CaMnNbN3 (Cc) by r²SCAN → volume 14.6 Å³/atom